Formula, Space group, Functional, Nearest neighbours (Hf–Se) [Å], Nearest neighbours (Er–Se) [Å], Nearest neighbours (K–Se) [Å]
Er2HfK2Se6, #12, r2SCAN+rVV10, 2.69, 2.82, 3.24